Within GGA-PBEsol, B7NSb6 in R3 is found to have an E_form of 0.39 eV per atom. SnBaSc2O6 in R3 was studied in GGA-PBEsol, where its E_form equals -2.87 eV per atom. Cu2LaP2 in P-3m1 was studied in LDA+SOC (remark: doubtful: it includes the strain energy of another functional's geometry), where its E_form equals -0.71 eV per atom. Cu2AgIr in P4/mmm was studied in HSE, where its E_form equals 0.21 eV per atom. Within BEEF-vdW, ordered Ba2.5Sr0.5OSe2 in C2/m is found to have an E_form of -2.23 eV per atom. Within r²SCAN, ScYLi2SeS3 in Pm is found to have an E_form of -2.04 eV per atom. Within PET-MAD-S 1.6 (machine-learned potential), SnGe7Si4 in P1 is found to have an E_form of 0.03 eV per atom. Within r²SCAN, ZnRh2Ti in P4/mmm is found to have an E_form of -0.82 eV per atom. Within r²SCAN, Ga5N2As3 in I-4m2 is found to have an E_form of -0.27 eV per atom. SnCuSb in Pmn2_1 was studied in r²SCAN+rVV10, where its E_form equals 0.07 eV per atom. Within SCAN+rVV10, GaAl3P2As2 in Pmm2 is found to have an E_form of -0.59 eV per atom. AuMoTiHf in P4mm was studied in r²SCAN+rVV10, where its E_form equals -0.37 eV per atom. Within HSE, TaHfVO6 in P4_2nm (remark: doubtful: it includes the strain energy of another functional's geometry) is found to have an E_form of -3.13 eV per atom. Within r²SCAN, Hf3Al5B in R32 is found to have an E_form of -0.25 eV per atom. Within PET-MAD-S 1.6 (machine-learned potential), CuLi4NF2 in Immm is found to have an E_form of -1.62 eV per atom. Cu3GeN in Pm-3m was studied in r²SCAN, where its E_form equals 0.41 eV per atom. Within vdW-DF2, BiHfAl in P4/nmm is found to have an E_form of -0.07 eV per atom. Within HSE, Ag2BeGeS4 in I-42m is found to have an E_form of -0.49 eV per atom. Within MS2, ordered Mg0.75Zn0.25O in P4/mmm (remark: doubtful: it includes the strain energy of another functional's geometry) is found to have an E_form of -2.40 eV per atom. Within HSE, SnNiF6 in R-3 is found to have an E_form of -2.56 eV per atom. Within r²SCAN, GaSrP in P3m1 is found to have an E_form of -0.81 eV per atom. Within r²SCAN, KNa2AuO2 in Pnnm is found to have an E_form of -1.21 eV per atom. LaMnFeSi2 in I-4m2 was studied in HSE, where its E_form equals -0.54 eV per atom. Al4GaN2P3 in I-4m2 was studied in HSE, where its E_form equals -0.71 eV per atom.